Within r²SCAN-D4/SMD//B3LYP-D4, the aqueous-phase reaction between HOCl and SiH(GeH3)3 forming HCl and SiH(GeH3)2(OGeH3) (un-ionized molecules at 1 M in pure water, without explicit solvation) (remark: checked against only a few measurements) is found to have a G(products) − G(reactants) at 25 °C of -316.1 kJ mol⁻¹.
Within ωB97M-V/C-PCM//B3LYP-D4, the aqueous reaction H3PO4 + SiF3(OHf(OH)3) → SiF3(OP(O)(OH)2) + Hf(OH)4 (undissociated molecules at 1 mol/L in pure water, no explicit solvent) (remark: checked against only a few measurements) is found to have a G(products) − G(reactants) at 25 °C of 50.1 kJ mol⁻¹.
Within r²SCAN-D4/SMD//B3LYP-D4, the aqueous-phase reaction between S(O)2(OH)(OOH) and SiH4 forming H2SO4 and SiH3(OH) (un-ionized molecules at 1 M in pure water, without explicit solvation) (remark: checked against only a few measurements) is found to have a G(products) − G(reactants) at 25 °C of -422.7 kJ mol⁻¹.
Within DLPNO-CCSD(T)/CBS//B3LYP-D4 plus ωB97M-V/SMD solvation, the aqueous-phase reaction between CH3C(O)OOH and SiF(OH)2(CH3) forming CH3COOH and SiF(OH)2(OCH3) (un-ionized molecules at 1 M in pure water, without explicit solvation) (remark: checked against only a few measurements) is found to have a G(products) − G(reactants) at 25 °C of -332.1 kJ mol⁻¹.
Within ωB97M-V/C-PCM//B3LYP-D4, H3PO4(aq) + Ge(GeH3)3(OGeH3)(aq) → P(O)(OH)2(OGe(GeH3)3)(aq) + GeH3(OH)(aq) (un-ionized molecules at 1 M in pure water, without explicit solvation) (remark: checked against only a few measurements) is found to have a G(products) − G(reactants) at 25 °C of -7.9 kJ mol⁻¹.
Within ωB97M-V/C-PCM//B3LYP-D4, the aqueous reaction H2O2 + SiF2(OH)2 → H2O + SiF2(OH)(OOH) (undissociated molecules at 1 mol/L in pure water, no explicit solvent) (remark: checked against only a few measurements) is found to have a G(products) − G(reactants) at 25 °C of 34.5 kJ mol⁻¹.
the aqueous-phase reaction between HOCl and GeH2(OH)(SiH3) forming HCl and GeH2(OH)(OSiH3) (un-ionized molecules at 1 M in pure water, without explicit solvation) was studied in DLPNO-CCSD(T)/CBS//B3LYP-D4 plus ωB97M-V/SMD solvation (remark: checked against only a few measurements), where its G(products) − G(reactants) at 25 °C equals -368.5 kJ mol⁻¹.
the aqueous-phase reaction between H2O and AlCl2(PH2)(H2O) forming PH3 and AlCl2(OH)(H2O) (un-ionized molecules at 1 M in pure water, without explicit solvation) was studied in ωB97M-V/C-PCM//B3LYP-D4 (remark: checked against only a few measurements), where its G(products) − G(reactants) at 25 °C equals -94.2 kJ mol⁻¹.
Within ωB97M-V/C-PCM//B3LYP-D4, the reaction H2O + In(OH)2(OInCl2(H2O))(H2O) → InCl2(OH)(H2O) + In(OH)3(H2O) in water (un-ionized molecules at 1 M in pure water, without explicit solvation) (remark: checked against only a few measurements) is found to have a G(products) − G(reactants) at 25 °C of 45.7 kJ mol⁻¹.
the conversion of HF + SiF3(SiH(SiH3)2) to SiF4 + SiH2(SiH3)2 in water (un-ionized molecules at 1 M in pure water, without explicit solvation) was studied in DLPNO-CCSD(T)/CBS//B3LYP-D4 plus ωB97M-V/SMD solvation (remark: checked against only a few measurements; the continuum hydrates HF too weakly), where its G(products) − G(reactants) at 25 °C equals -126.7 kJ mol⁻¹.
the reaction H2O + Al(OH)2(NHAlCl2(H2O))(H2O) → Al(OH)2(NH2)(H2O) + AlCl2(OH)(H2O) in water (un-ionized molecules at 1 M in pure water, without explicit solvation) was studied in PBE0-D3(BJ)/SMD//B3LYP-D4 (remark: checked against only a few measurements), where its G(products) − G(reactants) at 25 °C equals -20.1 kJ mol⁻¹.
Within DLPNO-CCSD(T)/CBS//B3LYP-D4 plus ωB97M-V/SMD solvation, the aqueous reaction HF + Se(GeH3)(GeH2OH) → SeH(GeH3) + GeH2F(OH) (undissociated molecules at 1 mol/L in pure water, no explicit solvent) (remark: checked against only a few measurements; the continuum hydrates HF too weakly) is found to have a G(products) − G(reactants) at 25 °C of -7.2 kJ mol⁻¹.
Within ωB97M-V/C-PCM//B3LYP-D4, the reaction HCl + Ga(OH)2(NHGaCl2(H2O))(H2O) → Ga(OH)2(NH2)(H2O) + GaCl3(H2O) in water (un-ionized molecules at 1 M in pure water, without explicit solvation) (remark: checked against only a few measurements) is found to have a G(products) − G(reactants) at 25 °C of -51.0 kJ mol⁻¹.
Within LC-ωPBE-D3(BJ)/SMD//B3LYP-D4, the aqueous reaction HOOCCOOH + Ge(OH)3(OSiH3) → Ge(OH)3(OC(O)(C(O)(OH))) + SiH3(OH) (undissociated molecules at 1 mol/L in pure water, no explicit solvent) (remark: checked against only a few measurements) is found to have a G(products) − G(reactants) at 25 °C of 14.5 kJ mol⁻¹.
the aqueous-phase reaction between CH3C(O)OOH and SiH(NH2)2(SiH3) forming CH3COOH and SiH(NH2)2(OSiH3) (un-ionized molecules at 1 M in pure water, without explicit solvation) was studied in PBE0-D3(BJ)/SMD//B3LYP-D4 (remark: checked against only a few measurements), where its G(products) − G(reactants) at 25 °C equals -518.7 kJ mol⁻¹.
Within LC-ωPBE-D3(BJ)/SMD//B3LYP-D4, the aqueous reaction H2O + SiF3(OAl(OH)2(H2O)) → SiF3(OH) + Al(OH)3(H2O) (undissociated molecules at 1 mol/L in pure water, no explicit solvent) (remark: checked against only a few measurements) is found to have a G(products) − G(reactants) at 25 °C of 29.3 kJ mol⁻¹.
the aqueous reaction H3PO4 + Si(OH)3(OSc(OH)2(H2O)) → Sc(OH)2(OP(O)(OH)2)(H2O) + Si(OH)4 (un-ionized molecules at 1 M in pure water, without explicit solvation) was studied in LC-ωPBE-D3(BJ)/SMD//B3LYP-D4 (remark: checked against only a few measurements), where its G(products) − G(reactants) at 25 °C equals -43.5 kJ mol⁻¹.
Within PBE0-D3(BJ)/SMD//B3LYP-D4, the aqueous-phase reaction between SiHF3 and NH2OH forming SiF3(ONH2) and H2 (un-ionized molecules at 1 M in pure water, without explicit solvation) (remark: checked against only a few measurements) is found to have a G(products) − G(reactants) at 25 °C of -59.1 kJ mol⁻¹.
Within r²SCAN-D4/SMD//B3LYP-D4, the aqueous-phase reaction between Br2 and SiH2(GeH3)2 forming GeH3Br and SiH2Br(GeH3) (un-ionized molecules at 1 M in pure water, without explicit solvation) (remark: checked against only a few measurements) is found to have a G(products) − G(reactants) at 25 °C of -250.3 kJ mol⁻¹.
the aqueous reaction H3PO4 + Sc(OH)2(OScCl2(H2O))(H2O) → ScCl2(OP(O)(OH)2)(H2O) + Sc(OH)3(H2O) (un-ionized molecules at 1 M in pure water, without explicit solvation) was studied in DLPNO-CCSD(T)/CBS//B3LYP-D4 plus ωB97M-V/SMD solvation (remark: checked against only a few measurements), where its G(products) − G(reactants) at 25 °C equals 6.8 kJ mol⁻¹.
Within PBE0-D3(BJ)/SMD//B3LYP-D4, the conversion of HCl + Sn(OH)3(OSnF(OH)2) to SnFCl(OH)2 + Sn(OH)4 in water (un-ionized molecules at 1 M in pure water, without explicit solvation) (remark: checked against only a few measurements) is found to have a G(products) − G(reactants) at 25 °C of -62.9 kJ mol⁻¹.
the aqueous reaction S(O)2(OH)(OOH) + SiH(OH)2(GeH3) → H2SO4 + SiH(OH)2(OGeH3) (undissociated molecules at 1 mol/L in pure water, no explicit solvent) was studied in PBE0-D3(BJ)/SMD//B3LYP-D4 (remark: checked against only a few measurements), where its G(products) − G(reactants) at 25 °C equals -475.6 kJ mol⁻¹.